A neutral La vacancy in LaYO3 in P3m1 (30-atom cell) was studied in r2SCAN, where its mean outward relaxation of the nearest neighbours around the defect equals 0.312 Å and its greatest distance moved by any host atom equals 0.644 Å.